Simulation summary

compound	symmetry	functional	result
O₃ScY	Imma, #74	r2SCAN shifted to the HSE06 gap	refractive index at 589 nm (along a) 2.03; refractive index at 589 nm (along b) 2.02; refractive index at 589 nm (along c) 2.08
AlNaSe₂	C2/c, #15	r2SCAN shifted to the HSE06 gap	refractive index at 589 nm (nearly perpendicular to the ab plane) 2.24; refractive index at 589 nm (along b) 2.26; refractive index at 589 nm (at 3° from a) 2.27
As₂GeO₈Sr	C2/m, #12	r2SCAN shifted to the HSE06 gap	refractive index at 589 nm (perpendicular to the bc plane) 1.75; refractive index at 589 nm (along b) 1.75; refractive index at 589 nm (along c) 1.80
N₆Na₃NpTh₂	C2/m, #12	r2SCAN shifted to the HSE06 gap+SOC	refractive index at 589 nm (perpendicular to the ab plane) 2.44; refractive index at 589 nm (along a) 3.05; refractive index at 589 nm (along b) 3.09